Calculated properties

Calculations on orthorhombic CaSn3Te4 in Cmmm with r2SCAN+rVV10 yield an electron effective mass of 0.15 m_e.

Calculations on orthorhombic FeIr in Pnma with r2SCAN yield a mean Bader basin volume (Fe) of 9.7 Å³ and a mean Bader basin volume (Ir) of 16.7 Å³.

Calculations on V2WCr in P4/mmm with r2SCAN yield a magnetic moment of 0.00 μB/atom.

Calculations on monoclinic Na2Tl2PtO6 in C2/m with r2SCAN shifted to the HSE06 gap yield a refractive index at 589 nm (perpendicular to the ab plane) of 2.09, a refractive index at 589 nm (along a) of 2.52 and a refractive index at 589 nm (along b) of 2.56.